Computed values

## bare Mo(110) slab, reaction MoCp2H2 → MoH(C5H5)2* + H* (MoCp2H2 = bis(cyclopentadienyl)dihydridomolybdenum) at a full inhibitor layer of aniline (bound by aniline → C6H6N* + ½ H2; 2.6 per nm²), less one molecule per cell,, 1.54 nm² of surface per supercell
rev-vdW-DF2//r²SCAN+rVV10 results
remark: not checked against measurements
E<sub>TS</sub> relative to the separated reactants: -1.62 eV
barrier height measured from the adsorbed state: 0.31 eV
transition-state energy difference between the inhibited and uninhibited surfaces (inhibited − uninhibited, each at its best site): 1.29 eV
energy change of reaction from isolated reactants to adsorbed products: -2.19 eV

## HF on Si(100)-(2×1) with each dimer atom capped by a single F, molecularly adsorbed at 0.85 per nm²
CCSD(T)-corrected RPA+rSE//r²SCAN+rVV10 results
remark: not checked against measurements
adsorption energy (negative if bound): -0.33 eV

## amorphous phase of In-Ga-Zn-O with 3:2:1 cation stoichiometry, In atom (neighbours O at 2.01, 2.14, 2.20 and 2.22 Å; H at 1.85 Å; nearest metal Ga at 2.86 Å; 1.85 Å from the defect) at an O vacancy holding one H (charge +1; as H on metal; the missing O was bonded to 3 In and 1 Ga; nearest metals In at 1.9 Å, In at 2.2 Å, In at 2.6 Å, Ga at 2.7 Å and In at 3.8 Å)
LAK ΔSCF on r²SCAN geometries results
remark: not checked against measurements; a learned potential made the glass; without the cell's charged background, about 0.2 eV higher per unit of positive charge
E<sub>B</sub>(In 3d) − ⟨E<sub>B</sub>(In 3d, defect-free film)⟩: 0.14 eV

## Ru(dmbd)(CO)3 adsorbed on Ru(0001) precovered with 1.3 dmbd per nm², 1.59 nm² cell, dmbd: 2,3-dimethylbutadiene
optB88-vdW//rev-vdW-DF2 results
remark: the same calculation in rev-vdW-DF2 missed its lab check on clean surfaces; a ligand is bound by another atom than usual
adsorption energy E<sub>ads</sub> (negative = bound): -3.68 eV